Simulation summary

Fe₂PtPd (space group Cmmm), on the lattice of Fe2PtNi
functional: r2SCAN
DOS within ~0.2 eV of E_F: 0.507 states/eV per atom
avg. Fermi velocity v_F: 5.310 10⁵ m/s
spin polarization near E_F: -44.01 %
maximum atom-resolved spin moment: 3.021 μ_B

MnAl2Te4 (space group Fmm2), -1.6% biaxial strain in the (001) plane
functional: PBEsol
a-axis length: 8.180 Å
lattice parameter b: 8.205 Å
unit-cell edge length c: 12.38 Å
D_calc: 4.950 g/cm3
mean NN distance: 2.634 Å
min. Te–1NN distance: 2.629 Å

ordered Na₀.₅Li₀.₅C (space group Imm2), +3% biaxial strain in the (010) plane
functional: PBE
softest optical mode frequency at q = 0 (negative if unstable): 170.3 cm-1

Ir₄Cd (space group R-3m), +0.75% biaxial strain in the (0001) plane
functional: r2SCAN
V/N: 15.3 Å³/atom